First-principles data

formula, theory, remark, result
BaSnO₃ (100) with a rhombohedral InSe (0001) overlayer, r²SCAN+rVV10, -, interfacial work of separation 0.359 J/m²; closest atomic contact across the interface 3.05 Å; interfacial dipole energy -0.373 eV
"CaB₂O₄ (001) with a Ti (101̄0) overlayer, fit 3", r²SCAN+rVV10, this method failed a lab check: work of separation, interfacial work of separation 1.28 J/m²
Ca₃WO₆ (001) with an Ag (100) overlayer, r²SCAN+rVV10, this method failed a lab check: work of separation, interfacial work of separation 0.904 J/m²
InP (110) with a CuGaS₂ (110) overlayer, r²SCAN+rVV10, -, interfacial work of separation 0.569 J/m²; closest atomic contact across the interface 2.18 Å; interfacial dipole energy 0.198 eV